Computed values

## Fe2Rh6Al3Ga in I4mm
DFT-PBEsol results
energy of mixing ΔE_mix (reference states: FeRh3Al2 and FeRh3Ga2, both in space group P4/mmm): -0.262 meV per atom
Poisson's ratio νH in the Hill approximation: 0.306
polycrystalline longitudinal sound velocity: 6.096 km s⁻¹
S-wave velocity of the polycrystalline material: 3.222 km s⁻¹
elastic-constant Debye temperature TD: 454.8 K